[HSE06] VIn2AsO8 [Amm2, No. 38] (remark: doubtful: it includes the strain energy of another functional's geometry): energy of mixing from InVO4 and InAsO4 in the Cmcm structure = 2.336 meV/atom